Crystal; Case; Functional; Remark; Binding energy Eb of the carbon 1s level with respect to the vacuum level of the surface without adsorbates (calibrated to one measured line) [eV]
(101) face of alpha-cristobalite SiO2 carrying 4.9 hydroxyls per square nanometre as single silanols; "C atom (in C7H10HfN; bonded to H, 2 C and Hf; one of 5 alike) of the adsorbed product of the step O-Hf(C5H5)(NMe2)2* → O-Hf(C5H5)(NMeCH2)* + HNMe2 (earlier: HfCp(NMe2)3 binds at O-H and loses NMe2 as HNMe2), coverage 0.61 per nm²"; HSE06 ΔSCF on r2SCAN+rVV10 geometries; "its lab check passed, but had no case like this; the product may have lower forms"; 289.97